First-principles data

InMo3Se3 (P63/m) was studied in r²SCAN+rVV10, where its number of 5s electrons per indium atom in filled states equals 1.9, its centre of gravity of the occupied In 5s states with respect to the Fermi energy equals -4.08 eV, its number of 5p electrons per indium atom in filled states equals 1.0, its number of 4d electrons per molybdenum atom in filled states equals 5.2, its centre of gravity of the occupied Mo 4d states with respect to the Fermi energy equals -3.18 eV and its number of 4p electrons per selenium atom in filled states equals 4.4. ScZn (Pnma) was studied in DFT-r2SCAN, where its number of 3d electrons per scandium atom in filled states equals 2.2, its centre of gravity of the occupied Sc 3d states with respect to the Fermi energy equals -1.59 eV, its number of 3d electrons per zinc atom in filled states equals 9.9 and its centre of gravity of the occupied Zn 3d states with respect to the Fermi energy equals -7.39 eV. Within DFT-r2SCAN, CaTiSb(PO4)3 (R3c) is found to have a number of 3p electrons per phosphorus atom in filled states of 1.0, a band center ε_3p − E_VBM of occupied P states of -5.52 eV, a number of 2p electrons per oxygen atom in filled states of 5.0 and a band center ε_2p − E_VBM of occupied O states of -3.33 eV. Within DFT-r2SCAN, Lu₅As₂O₁₀Cl (C2/m) is found to have a number of 5d electrons per lutetium atom in filled states of 1.2, a band center ε_5d − E_VBM of occupied Lu states of -3.51 eV, a number of 4f electrons per lutetium atom in filled states of 14, a band center ε_4f − E_VBM of occupied Lu states of -2.71 eV, a number of 4s electrons per arsenic atom in filled states of 1.3 and a band center ε_4s − E_VBM of occupied As states of -7.09 eV. FeCo₃Ge (Cmcm) was studied in DFT-r2SCAN, where its number of 4p electrons per germanium atom in filled states equals 3.4 and its centre of gravity of the occupied Ge 4p states with respect to the Fermi energy equals -4.97 eV. Sr₂Pd₆Si (R-3m) was studied in DFT-r2SCAN, where its number of 4d electrons per palladium atom in filled states equals 9.5, its centre of gravity of the occupied Pd 4d states with respect to the Fermi energy equals -2.80 eV, its number of 3p electrons per silicon atom in filled states equals 2.9 and its centre of gravity of the occupied Si 3p states with respect to the Fermi energy equals -3.77 eV. Within DFT-r2SCAN, PuNiAs (P63/mmc) is found to have a number of 6d electrons per plutonium atom in filled states of 2.4, a number of 5f electrons per plutonium atom in filled states of 5.4, a centre of gravity of the occupied Pu 5f states with respect to the Fermi energy of -1.19 eV, a number of 3d electrons per nickel atom in filled states of 8.9, a centre of gravity of the occupied Ni 3d states with respect to the Fermi energy of -2.02 eV and a number of 4s electrons per arsenic atom in filled states of 1.4. Ca3AgAl8 (R3m) was studied in DFT-r2SCAN, where its number of 4d electrons per silver atom in filled states equals 9.8, its centre of gravity of the occupied Ag 4d states with respect to the Fermi energy equals -5.12 eV, its number of 3p electrons per aluminum atom in filled states equals 2.5 and its centre of gravity of the occupied Al 3p states with respect to the Fermi energy equals -3.12 eV.